Simulation summary

| Compound | Case | Method | Remark | Result |
|---|---|---|---|---|
| 180° ferroelectric domain wall lying in the (11-20) plane of wurtzite Al0.083Ga0.917N | armchair inversion domain boundary, single random configuration of 240 sites | r2SCAN+rVV10 | - | unit-cell parameter a in the single-domain state 3.170 Å; single-domain lattice constant c 5.160 Å |
| Ge on Se's site in free-standing monolayer 1T-PtSe2 | - | dielectric-dependent range-separated hybrid r2SCAN | such values missed their lab check | ε(+1/0) − Ev 0.35 eV; Ec − ε(+1/0) 2.12 eV; Fermi-level position of the +1/0 charge-state transition, with the vacuum level as zero -6.09 eV; ε(0/-1) − Ev 1.73 eV; Ec − ε(0/-1) 0.74 eV; Fermi-level position of the 0/-1 charge-state transition, with the vacuum level as zero -4.71 eV |